RuSi (Pm-3m), Br trapped at a vacancy of Si by RPBE on rescaled r2SCAN geometries (remark: not checked against measurements; the small cell strains the interstitial, raising its energy) -> base-10 logarithm of the number of vacancies per host atom needed to bind half of the bromine atoms at 100 °C -74.8, base-10 logarithm of the number of vacancies per host atom needed to bind half of the bromine atoms at 400 °C -41.0, base-10 logarithm of the number of vacancies per host atom needed to bind half of the bromine atoms at 800 °C -25.3
Ti2N (P42/mnm), Br trapped at a vacancy of N by PBEsol on rescaled r2SCAN geometries (remark: not checked against measurements) -> base-10 logarithm of the number of vacancies per host atom needed to bind half of the bromine atoms at 100 °C -25.9, base-10 logarithm of the number of vacancies per host atom needed to bind half of the bromine atoms at 400 °C -14.1, base-10 logarithm of the number of vacancies per host atom needed to bind half of the bromine atoms at 800 °C -8.6